Task: estimate the LDA result for Te_S (site 4 of 6) in a sheet of Sb₃AsS₆ (1 out of 18).
Answer: electron affinity 4.5 eV

Task: estimate the AM05 result for the (0 1 0) facet of BiCuO₂ [C2/m, No. 12] (3.6 Å slab).
Answer: electron affinity 3.1 eV